{"compound": "Hf3Ti2In (010) surface", "space_group": "Cmmm, #65", "system": "6.6 Å film", "method": "HSE06", "work function φ [eV]": 3.61}